hydrogenated amorphous silicon carbide (SiC:H) with 42% H (modelled as Si40C44H60), reaction Si-H + HBr → Si-Br + H2 of one molecule with one Si-H bond, at one 1.49 Å bond picked for a low product, with the attacked Si bonded to 1 H and 3 C, and the leaving H to 1 Si | transition-state theory on r2SCAN+rVV10 (remark: not checked against measurements; the glass is a bond-switching model; no tunnelling or back reaction) | log10 of the prefactor in s⁻¹ (including the zero-point term, 25 °C) 13.1 | log10 of the rate constant in s⁻¹ (once the molecule is beside the bond, 400 °C) 9.8 | log10 of the rate per bond in s⁻¹ (in equilibrium with the gas at 1 bar, 400 °C) 0.0 | log10 of the prefactor in s⁻¹ (including the zero-point term, 400 °C) 13.1 | log10 of the rate constant in s⁻¹ (once the molecule is beside the bond, 900 °C) 11.2 | log10 of the rate per bond in s⁻¹ (in equilibrium with the gas at 1 bar, 900 °C) 2.5
amorphous In-Zn oxide (In:Zn = 5:1), In atom (with a share of the trapped electrons; neighbours O at 2.17, 2.24, 2.25 and 2.26 Å; nearest metal In at 2.86 Å; 1.8 Å from the defect) at an O vacancy with one H 2.1 Å away (charge -1; as H on metal; the missing O was bonded to 3 In; the metals nearest to the vacant site are In at 1.7 Å, In at 1.8 Å, In at 2.2 Å, In at 3.6 Å and In at 3.9 Å) | r2SCAN ΔSCF (remark: not checked against measurements; a learned potential made the glass; the structure isn't a minimum in HSE06; metals trap two of the electrons, and in HSE06 such forms are almost never as stable as charge +1; without the cell's charged background, about 0.2 eV higher per unit of positive charge) | core-level In 3d binding-energy shift (relative to its element's mean in the defect-free film) 0.04 eV
4H-carborundum in P6₃mc, Mg–O complex (Mg_Si–Oᵢ), 4H polytype, charge +1, spin 1/2, on the quasi-cubic site of Si, about C1 symmetry, nucleus: Si with 4 C at 1.86 to 1.90 Å, 1.87 Å from the atom with the most spin | HSE06 (remark: the isotropic part lacks core polarization) | isotropic ²⁹Si hyperfine coupling a 28.6 MHz | axial ²⁹Si hyperfine coupling b (A∥ = a + 2b) 0.64 MHz
α-cristobalite SiO2(101) with 4.9 single silanols per nm², reaction O-InEt2* + O3 → O-InEt(OOOEt)* (oxidant's insertion; following O-H* + InEt3 → O-InEt2* + C2H6; the grafted In is bonded to one O and one OH of the surface), 1.63 nm² cell | r2SCAN+rVV10 (remark: not checked against measurements) | reaction energy (from the separated reactants to the product) -3.22 eV | reaction energy (from the separated reactants to the product, at the best site found) -3.42 eV
a (001) superlattice of anatase TiO2 and SnO2, 2 and 1 cation planes in turn, stress-free, space group I41/amd, the ideal anatase cell's axes a ≤ b, single domain at 0 K and fixed strain | LDA (remark: the same calculation in r2SCAN+rVV10 missed its lab check) | permittivity between fields of ±1 MV/cm (normal to the layers) 16.0 | polarization induced by 1 MV/cm (normal to the layers) 1.33 μC/cm² | energy density stored at 1 MV/cm (normal to the layers) 0.66 J/cm³
gaseous Ru(dmbd), name: (2,3-dimethylbutadiene)ruthenium | G0W0@ωB97X-D3(BJ)//ωB97X-D3(BJ) (remark: not checked against measurements) | binding energy of occupied level 7 (counted from the highest, with levels of like energy grouped) 12.4 eV | binding energy of occupied level 8 (counted from the highest, with levels of like energy grouped) 12.9 eV | binding energy of occupied level 9 (counted from the highest, with levels of like energy grouped) 13.4 eV | binding energy of occupied level 10 (counted from the highest, with levels of like energy grouped) 14.1 eV | binding energy of occupied level 11 (counted from the highest, with levels of like energy grouped) 14.7 eV | binding energy of occupied level 12 (counted from the highest, with levels of like energy grouped) 15.0 eV
W in Im-3m, Bi migration by the vacancy mechanism, on W's site, paired with a vacancy of W | optB86b-vdW on r2SCAN geometries (remark: the same calculation in r2SCAN missed its lab check on differences between solutes) | activation energy of diffusion with equilibrium vacancies 4.42 eV | activation energy of diffusion at a fixed vacancy concentration 1.15 eV
the reactant complex of the gas-phase protolysis Pt(CH3)2CpCl + HCl → Pt(CH3)CpCl2 + CH4, singlet | ωB97X-D3(BJ) | entropy at 298 K and 1 bar relative to the separated reactants -127.1 J/(mol K) | total Hirshfeld charge on the first reactant's atoms 0.08 e